Calculated properties

- orthorhombic BaPdSb2 (Cmcm): r²SCAN ħω_ph at 50% of cumulative ρ(77 K) 8.4 meV
- tetragonal O3PbTi, 300 K: r²SCAN third-order force as a percentage of the second-order force for classical thermal displacements 15, percentage contribution of four-phonon processes to the scattering of heat-carrying phonons 14, off-diagonal contribution to lattice thermal conductivity in percent 6